Task: estimate the rev-vdW-DF2 result for ordered K₀.₅Na₀.₅NbO₃ (space group #123) (remark: doubtful: the cell and its end members may not have kept one structure).
Answer: energy of mixing from NaNbO3 and KNbO3 in the P4/mbm structure 10.77 meV/atom